With r2SCAN, we obtain for substitutional Co on Ir sites at the IrAl(110)/O-terminated α-quartz SiO2(0001) coincidence interface (on the most loosely packed Ir site, 1.27 nm²/solute, 10:6 matched surface cells, rotated 0°, SiO2 strained by 1.4%/-0.6%) (remark: not checked against measurements; an idealized interface, with no sites tried inside the SiO2; the partner has distorted; the host has moments that may be an artifact) an impurity segregation energy with respect to a substitutional lattice site in bulk IrAl (negative if bound) of -1.17 eV.